First-principles data

non-crystalline Ga-Zn oxide of metal composition Ga:Zn = 1:5, Zn atom (bonded to 4 O; 2.50 Å from the defect) at interstitial H (charge -1; as a hydroxyl; nearest metals Zn at 2.5 Å, Zn at 2.6 Å, Zn at 2.7 Å, Zn at 3.0 Å and Zn at 3.0 Å) by HSE06 on r2SCAN geometries (remark: such values missed their lab check; a learned potential made the glass; it may ionize in a larger cell; metals trap two of the electrons, and in HSE06 such forms are almost never as stable as charge +1; the sign means little, as η is near 1) -> zinc-67 quadrupolar coupling C_Q -32.5 MHz
amorphous In-Ga-Zn oxide (In:Ga:Zn = 1:1:4), Zn atom (bonded to 5 O; 3.77 Å from the defect) at an O vacancy holding one H (charge -1; as H on metal; the missing O was bonded to 1 Ga and 2 Zn; nearest metals Zn at 1.6 Å, Zn at 1.7 Å, Zn at 2.1 Å, Zn at 2.2 Å and Zn at 3.3 Å) by HSE06 on r2SCAN geometries (remark: such values missed their lab check; a learned potential made the glass; it may ionize in a larger cell; metals trap two of the electrons, and in HSE06 such forms are almost never as stable as charge +1; includes a lasting rearrangement of the glass) -> zinc-67 quadrupolar coupling C_Q 19.3 MHz
non-crystalline In-Zn oxide of metal composition In:Zn = 1:5, Zn atom (bonded to 4 O; 4.00 Å from the defect) at an O vacancy (charge 0; the missing O was bonded to 4 Zn; nearest metals Zn at 1.7 Å, Zn at 1.9 Å, Zn at 2.1 Å, Zn at 2.8 Å and Zn at 2.9 Å) by HSE06 on r2SCAN geometries (remark: such values missed their lab check; a learned potential made the glass; it may ionize in a larger cell) -> zinc-67 quadrupolar coupling C_Q 15.6 MHz
non-crystalline InGaZnO4 formed by cooling at 3 kelvin per picosecond, Zn atom (bonded to 3 O; to 4 O without the defect; 1.38 Å from the defect) at an O vacancy (charge 0; the missing O was bonded to 2 Ga and 1 Zn; nearest metals Zn at 1.4 Å, Ga at 1.6 Å, Ga at 2.6 Å, Ga at 3.2 Å and Zn at 3.5 Å) by HSE06 on r2SCAN geometries (remark: such values missed their lab check; a learned potential made the glass; the sign means little, as η is near 1) -> zinc-67 quadrupolar coupling C_Q -9.5 MHz
amorphous 1:3:6 indium-gallium-zinc oxide, Zn atom (bonded to 5 O at 1.92 to 2.22 Å), sample 2, generated by quenching, no defect introduced by r2SCAN with semicore states (remark: such values missed their lab check; a learned potential made the glass) -> zinc-67 quadrupolar coupling C_Q -14.8 MHz
amorphous 3:1:2 indium-gallium-zinc oxide, Zn atom (bonded to 5 O at 1.95 to 2.12 Å), sample 4, generated by quenching, no defect introduced by HSE06 on r2SCAN geometries (remark: such values missed their lab check; a learned potential made the glass) -> zinc-67 quadrupolar coupling C_Q -19.7 MHz
amorphous 4:2:3 indium-gallium-zinc oxide, Zn atom (bonded to 4 O; 2.40 Å from the defect) at interstitial H (charge +1; as a hydroxyl; nearest metals Zn at 2.4 Å, Zn at 2.5 Å, Zn at 2.6 Å, In at 2.8 Å and In at 3.6 Å) by LAK on r2SCAN geometries (remark: such values missed their lab check; a learned potential made the glass; includes a lasting rearrangement of the glass) -> zinc-67 quadrupolar coupling C_Q 22.9 MHz
amorphous 2:1:3 indium-gallium-zinc oxide, Zn atom (bonded to 4 O at 1.84 to 2.08 Å), sample 2, generated by quenching, no defect introduced by HSE06 on r2SCAN geometries (remark: such values missed their lab check; a learned potential made the glass) -> zinc-67 quadrupolar coupling C_Q -27.0 MHz
amorphous In-Ga-Zn oxide (In:Ga:Zn = 1:1:2), Zn atom (bonded to 4 O at 1.92 to 2.02 Å), defect-free, quenched sample 4 by r2SCAN with semicore states (remark: such values missed their lab check; a learned potential made the glass) -> zinc-67 quadrupolar coupling C_Q 23.0 MHz
non-crystalline In-Zn oxide of metal composition In:Zn = 1:3, Zn atom (bonded to 4 O; 3.43 Å from the defect) at an O vacancy holding one H (charge -1; as H on metal; the missing O was bonded to 3 In and 1 Zn; nearest metals In at 1.7 Å, Zn at 2.0 Å, Zn at 2.2 Å, Zn at 2.7 Å and Zn at 3.0 Å) by LAK on r2SCAN geometries (remark: such values missed their lab check; a learned potential made the glass; it may ionize in a larger cell; metals trap two of the electrons, and in HSE06 such forms are almost never as stable as charge +1) -> zinc-67 quadrupolar coupling C_Q -8.7 MHz
amorphous 2:1:2 indium-gallium-zinc oxide, Zn atom (bonded to 4 O; 2.69 Å from the defect) at an O vacancy holding two H (charge +2; as one H on metal and a hydroxyl; the missing O was bonded to 2 In and 2 Zn; nearest metals In at 2.2 Å, In at 2.6 Å, Zn at 2.7 Å, Zn at 3.0 Å and In at 3.8 Å) by LAK on r2SCAN geometries (remark: such values missed their lab check; a learned potential made the glass; the structure isn't a minimum in HSE06; the sign means little, as η is near 1) -> zinc-67 quadrupolar coupling C_Q -37.0 MHz
non-crystalline In-Zn oxide of metal composition In:Zn = 1:1, Zn atom (bonded to 4 O; to 5 O without the defect; 2.45 Å from the defect) at an O vacancy holding one H (charge -1; as H on metal; the missing O was bonded to 1 In and 3 Zn; nearest metals Zn at 1.8 Å, Zn at 2.1 Å, In at 2.2 Å, Zn at 2.4 Å and Zn at 3.3 Å) by HSE06 on r2SCAN geometries (remark: such values missed their lab check; a learned potential made the glass; it may ionize in a larger cell; metals trap two of the electrons, and in HSE06 such forms are almost never as stable as charge +1) -> zinc-67 quadrupolar coupling C_Q 24.8 MHz
amorphous 5:1:6 indium-gallium-zinc oxide, Zn atom (bonded to 5 O at 2.00 to 2.24 Å), sample 4, generated by quenching, no defect introduced by r2SCAN meta-GGA (remark: such values missed their lab check; a learned potential made the glass) -> zinc-67 quadrupolar coupling C_Q 17.6 MHz, quadrupolar asymmetry 0.49
amorphous 5:1:3 indium-gallium-zinc oxide, Zn atom (bonded to 4 O; 3.75 Å from the defect) at an O vacancy holding one H (charge +1; as H on metal; the missing O was bonded to 2 In and 1 Zn; nearest metals In at 2.1 Å, In at 2.1 Å, Zn at 2.2 Å, In at 3.2 Å and Zn at 3.2 Å) by LAK on r2SCAN geometries (remark: such values missed their lab check; a learned potential made the glass; the sign means little, as η is near 1) -> zinc-67 quadrupolar coupling C_Q 15.7 MHz
amorphous 2:3:1 indium-gallium-zinc oxide, Zn atom (bonded to 4 O; 3.61 Å from the defect) at an O vacancy (charge 0; the missing O was bonded to 1 In and 2 Ga; nearest metals In at 1.4 Å, Ga at 2.0 Å, Ga at 2.5 Å, Zn at 3.5 Å and Ga at 3.5 Å) by r2SCAN meta-GGA (remark: such values missed their lab check; a learned potential made the glass) -> zinc-67 quadrupolar coupling C_Q -22.9 MHz, quadrupolar asymmetry 0.44
non-crystalline Ga-Zn oxide of metal composition Ga:Zn = 1:2, Zn atom (bonded to 4 O at 1.88 to 2.01 Å), sample 1, generated by quenching, no defect introduced by r2SCAN meta-GGA (remark: such values missed their lab check; a learned potential made the glass) -> zinc-67 quadrupolar coupling C_Q -21.4 MHz, quadrupolar asymmetry 0.20